{"compound": "SrCdBiH", "space_group": "P3m1", "system": "element: Sr", "method": "PBEsol, harmonic", "root-mean-square displacement of Sr along one axis at 298 K by PBEsol [Å]": 0.148}